First-principles data

When TaAg2 (I4/mmm) (at 9 GPa) is calculated with PBEsol, the lattice parameter a is 2.774 Å, the c-axis length is 12.43 Å, the mass density is 13.77 g/cm^3, the ⟨d$_{NN}$⟩ is 2.774 Å and the average Ta-site bond length (12 nearest neighbors) is 2.833 Å. We ran PBEsol on the magnesium cadmium cobalt oxide MgCd$_{2}$CoO$_{4}$ (Cm) and found that its lattice parameter a is 5.830 Å, its b lattice parameter is 3.373 Å, its c-axis length is 11.14 Å, its mass density is 5.640 g/cm^3, its ⟨d$_{NN}$⟩ is 2.018 Å and its angle between the a and c axes of the conventional cell is 90.23 degrees. We ran r2SCAN on the lithium bismuth titanium oxide LiBiTi$_{2}$O$_{6}$ (R3) (-2% biaxial strain in the (0001) plane) and found that its lattice parameter a is 5.276 Å, its c-axis length is 13.84 Å, its mass density is 6.089 g/cm^3, its ⟨d$_{NN}$⟩ is 1.929 Å, its shortest center-to-vertex distance in the Bi coordination polyhedron is 2.342 Å and its longest Bi–neighbour distance in the first coordination sphere is 2.357 Å. We ran PBE+U on DyGdPt (Pnma) and found that its lattice parameter a is 7.201 Å, its b lattice parameter is 4.801 Å and its c-axis length is 8.931 Å. When ordered In$_{0.5}$Ga$_{0.5}$P (P3m1) is calculated with PBE, the lattice parameter a is 4.053 Å, the c-axis length is 19.92 Å, the mass density is 4.332 g/cm^3, the ⟨d$_{NN}$⟩ is 2.441 Å, the shortest center-to-vertex distance in the In coordination polyhedron is 2.524 Å and the longest In–neighbour distance in the first coordination sphere is 2.575 Å. We ran r2SCAN on aluminum antimonide (R-3m) (remark: doubtful: the k-mesh, or the interpolation on it, may be too coarse) and found that its lattice parameter a is 3.254 Å, its c-axis length is 14.77 Å, its ⟨d$_{NN}$⟩ is 3.097 Å, its shortest center-to-vertex distance in the Sb coordination polyhedron is 3.097 Å and its longest Sb–neighbour distance in the first coordination sphere is 3.254 Å. We ran PBE on ordered W$_{0.5}$Mo$_{0.5}$Zn$_{6}$ (R-3m) (-1.5% biaxial strain in the (0001) plane) and found that its lattice parameter a is 5.358 Å, its c-axis length is 26.88 Å, its mass density is 7.935 g/cm^3, its ⟨d$_{NN}$⟩ is 2.678 Å, its shortest center-to-vertex distance in the Mo coordination polyhedron is 2.679 Å and its longest Mo–neighbour distance in the first coordination sphere is 2.719 Å. We ran PBE on the platinum palladium nickel germanide Pt$_{2}$PdNiGe$_{4}$ (Pm) (at 1.5 GPa) and found that its lattice parameter a is 5.671 Å, its b lattice parameter is 3.647 Å, its c-axis length is 6.126 Å, its mass density is 11.09 g/cm^3 and its ⟨d$_{NN}$⟩ is 2.462 Å.